DFT results

* B2 FeSi: LDA (remark: doubtful) DOS within ~0.2 eV of EF 0.228 states/eV per atom, mean carrier speed at the Fermi energy 2.290 10⁵ m/s
* NbSnSe2Te2, 2D sheet: PBE DOS within ~0.2 eV of EF 0.438 states/eV per atom
* Ga4N (space group Pm-3m): r²SCAN DOS within ~0.2 eV of EF 0.501 states/eV per atom
* CoNbO4 (space group Cmmm, No. 65), at 5 GPa: PBEsol DOS within ~0.2 eV of EF 0.359 states/eV per atom